First-principles data

| crystal | symmetry | functional | result |
|---|---|---|---|
| YMg3Cu8 | R3m | r²SCAN | unscreened plasma frequency 4.31 eV; root-mean-square Fermi velocity 4.50 ×10⁵ m/s; λ × ρ0 14.1 ×10⁻¹⁶ Ω m²; lowest Drude plasma frequency 3.87 eV; largest principal plasma frequency 5.07 eV; resistivity × MFP along the best axis 11.3 ×10⁻¹⁶ Ω m² |
| HfTiNi2Cu2Ga2 | P-4m2 | r²SCAN | unscreened plasma frequency 3.34 eV; root-mean-square Fermi velocity 3.88 ×10⁵ m/s; λ × ρ0 17.7 ×10⁻¹⁶ Ω m²; lowest Drude plasma frequency 3.20 eV; largest principal plasma frequency 3.41 eV; resistivity × MFP along the best axis 16.9 ×10⁻¹⁶ Ω m² |
| Mg4RuIrSn2 | P-6m2 | r²SCAN | unscreened plasma frequency 4.50 eV; root-mean-square Fermi velocity 4.95 ×10⁵ m/s; λ × ρ0 14.0 ×10⁻¹⁶ Ω m²; lowest Drude plasma frequency 2.97 eV; largest principal plasma frequency 5.10 eV; resistivity × MFP along the best axis 12.7 ×10⁻¹⁶ Ω m² |
| Ti₂NiZn₃ intermetallic | P6/mmm, hexagonal | r²SCAN | unscreened plasma frequency 3.16 eV; root-mean-square Fermi velocity 3.03 ×10⁵ m/s; λ × ρ0 15.9 ×10⁻¹⁶ Ω m²; lowest Drude plasma frequency 2.44 eV; largest principal plasma frequency 4.24 eV; resistivity × MFP along the best axis 9.27 ×10⁻¹⁶ Ω m² |
| MgCu2-type Os₂Ce | - | r²SCAN | unscreened plasma frequency 2.20 eV; root-mean-square Fermi velocity 1.93 ×10⁵ m/s; λ × ρ0 22.5 ×10⁻¹⁶ Ω m² |
| MnPt₅Sn intermetallic | P4/mmm, tetragonal | r²SCAN | unscreened plasma frequency 5.22 eV; root-mean-square Fermi velocity 5.80 ×10⁵ m/s; λ × ρ0 12.3 ×10⁻¹⁶ Ω m²; lowest Drude plasma frequency 4.49 eV; largest principal plasma frequency 5.55 eV; resistivity × MFP along the best axis 10.7 ×10⁻¹⁶ Ω m² |
| Ti₂MnGa₂ intermetallic | P4/mbm, tetragonal | r²SCAN | unscreened plasma frequency 3.03 eV; root-mean-square Fermi velocity 2.65 ×10⁵ m/s; λ × ρ0 15.5 ×10⁻¹⁶ Ω m²; lowest Drude plasma frequency 2.60 eV; largest principal plasma frequency 3.73 eV; resistivity × MFP along the best axis 9.90 ×10⁻¹⁶ Ω m² |
| HfNiAl₂ intermetallic | P4/mmm, tetragonal | r²SCAN | unscreened plasma frequency 5.11 eV; root-mean-square Fermi velocity 6.28 ×10⁵ m/s; λ × ρ0 12.2 ×10⁻¹⁶ Ω m²; lowest Drude plasma frequency 4.82 eV; largest principal plasma frequency 5.25 eV; resistivity × MFP along the best axis 11.1 ×10⁻¹⁶ Ω m² |